First-principles data

harmonic transition-state theory on optB88-vdW//rev-vdW-DF2 gives the reaction CH3CNC(CH2)CH2* → CH2C(CH2)NCCH2* + H* on Al-terminated θ-CuAl2(001) (remark: the same calculation in rev-vdW-DF2 missed its lab check on barriers; the surface itself rearranges) a base-10 logarithm of the forward reaction rate constant in s⁻¹ at 200 °C of 4.5, a base-10 logarithm of the forward reaction rate constant in s⁻¹ at 300 °C of 6.0, a base-10 logarithm of the forward reaction rate constant in s⁻¹ at 400 °C of 7.0 and a log10 k_b (s⁻¹ per site, unit coverages) at 300 °C of 6.1.